Calculated properties

formula; case; method; remark; bond dissociation energy at 0 K [eV]
C2H3F + F channel of gas-phase CHF2CH2 dissociation; parent molecule: 2,2-difluoroethyl radical; CCSD(T)//ωB97X-D3(BJ); not checked against measurements; 2.23
the gas-phase dissociation VCl3I → VCl2I + Cl; -; CCSD(T)//ωB97X-D3(BJ); "not checked against measurements; some of this molecule's thresholds have a large triples correction"; 3.28